First-principles data

Crystal, System, Theory, Result
fourth transition state in the aqueous cleavage of the Si-N bond of Si(NH2)(OH)2-NHSiH3 (a cluster model of silicon nitride) by acid hydrolysis with H3O⁺, "3 further explicit waters, etchant at 1 mol/L, associative path; at this point: Si-N breaks", B3LYP-D4/C-PCM, Si-N distance (bond to the leaving group) 2.854 Å; magnitude of the imaginary frequency 39 cm-1
third intermediate in the aqueous cleavage of the Si-N bond of Si(NH2)2-NH in the ring Si(NH2)2NH(SiH2NH) (a cluster model of silicon nitride) by acid hydrolysis with H3O⁺, "3 further explicit waters, etchant at 1 mol/L, associative path; at this point: adduct", B3LYP-D4/C-PCM, Si-N distance (bond to the leaving group) 1.838 Å; Si-O distance (new bond) 1.654 Å; angle between the new bond and the bond to the leaving group 102 degrees